free-standing (001) slab of nonpolar orthorhombic (Pbcn) HfO2 with 6 cation layers, indexed with a = 4.9 Å, b = 5.7 Å, c = 5.2 Å, coverage of 1 H2O per 28 Å² on each surface
functional: r2SCAN+rVV10
remark: not checked against measurements
effective coordination number in cation layer 1 (counted from the surface, mean of both faces): 5.3
effective coordination number in cation layer 2 (counted from the surface, mean of both faces): 5.9
effective coordination number in cation layer 3 (counted from the surface, mean of both faces): 5.9

free-standing (011) slab of polar orthorhombic (Pca21) ZrO2 with 8 cation layers, P ∥ c, OH⁻(ads) on the P+ face and H⁺(ads) on the P− face, 2 of each per 38 Å² cell
functional: r2SCAN+rVV10
remark: not checked against measurements
effective coordination number in cation layer 1 (counted from the polarization's positive face): 5.4
effective coordination number in cation layer 2 (counted from the polarization's positive face): 6.6
effective coordination number in cation layer 3 (counted from the polarization's positive face): 6.6
effective coordination number in cation layer 4 (counted from the polarization's positive face): 6.9
effective coordination number in cation layer 5 (counted from the polarization's positive face): 6.9
effective coordination number in cation layer 6 (counted from the polarization's positive face): 6.7